Calculated properties

Compound, Case, Method, Remark, Energy change per molecule on reaction of the gas with the uncoated surface (negative if energy is released) [eV]
bare Al(111), "ordered monolayer of the thiol C7H8S (R-SH → RS* + ½ H2, R = benzyl), 3.63 molecules per nm², 1 per cell", optB88-vdW on rev-vdW-DF2 geometries, not checked against measurements; a thicker slab binds a little more weakly, -1.76